With PBEsol, we obtain for CuAu9 (space group P2/m) a ΔEf of 0.00 eV per atom.
Calculations on Na3LiNpO5 (space group Cm) with PBEsol yield a ΔEf of -2.25 eV per atom.
Calculations on Ga2AuIrLa (space group P4/nmm) with PBEsol yield a ΔEf of -0.69 eV per atom.
With HSE06, we obtain for Sn3Ni2 (space group P6_3/mmc) (remark: doubtful: it includes the strain energy of another functional's geometry) a ΔEf of -0.23 eV per atom.
With PET-OMat-S (machine-learned potential), we obtain for Sc4GaC2Bi (space group P-6m2) a ΔEf of -0.62 eV per atom.
With TPSS, we obtain for AgBC4P4 (space group P-43m) a ΔEf of 0.87 eV per atom.
With rev-vdW-DF2, we obtain for VZr2Se6 (space group R-3) a ΔEf of -1.10 eV per atom.
With SCAN, we obtain for ZrSiO4 (space group I41/amd) a ΔEf of -3.51 eV per atom. As measured, it has a formation enthalpy of -2033.4 kJ/mol (zircon, 298 K).